First-principles data

[DFT-r2SCAN] ordered Mg₀.₅Zn₀.₅ZrRh (Imma, no. 74): mean distance from Zn to its 14 nearest neighbours = 2.932 Å